Simulation summary

MACE-MPA-0 (machine-learned potential) predicts that Sr2HfRuO6 (space group P4/mmm) (remark: not the ground state) has a lowest zone-center optical phonon frequency (negative if imaginary) of -36.43 1/cm. DFT-PBE predicts that CuAlTe2 (space group I-42d) (+2.4% uniaxial strain along [110]) has a lowest zone-center optical phonon frequency (negative if imaginary) of 57.02 1/cm. optB88-vdW predicts that 3R-MoS2 (space group No. 160) (at 6 GPa) has a lowest zone-center optical phonon frequency (negative if imaginary) of 288.3 1/cm. DFT-PBEsol gives the copper cobalt bismuth oxide CuCo2BiO4 (space group No. 12) a lowest zone-center optical phonon frequency (negative if imaginary) of 48.08 1/cm. PET-MAD-S 1.6 (machine-learned potential) predicts that the lithium lead hydride LiPbH3 (space group No. 221) has a lowest zone-center optical phonon frequency (negative if imaginary) of -368.6 1/cm. DFT (LDA) predicts that a 2D form of titanium selenide TiSe2 has a lowest zone-center optical phonon frequency (negative if imaginary) of 139.9 1/cm. DFT-PBEsol gives Sn3S2Se (space group No. 164) (using the Pb3S2Se cell parameters) a lowest zone-center optical phonon frequency (negative if imaginary) of -69.60 1/cm. DFT (r2SCAN) gives Zn2SSe (space group P3m1) a lowest zone-center optical phonon frequency (negative if imaginary) of 63.64 1/cm. vdW-DF gives TiOS (space group No. 156) a lowest zone-center optical phonon frequency (negative if imaginary) of 183.1 1/cm. DFT-PBEsol predicts that InGaPSb (space group No. 160) (using the InGaAsSb cell parameters) has a lowest zone-center optical phonon frequency (negative if imaginary) of 50.74 1/cm. PET-OMat-S (machine-learned potential) gives Sc5In2N7 (space group I4/mmm) a lowest zone-center optical phonon frequency (negative if imaginary) of 84.40 1/cm. MACE-MPA-0 (machine-learned potential) predicts that Mn2Au intermetallic (space group No. 139) (remark: not the ground state) has a lowest zone-center optical phonon frequency (negative if imaginary) of 84.44 1/cm.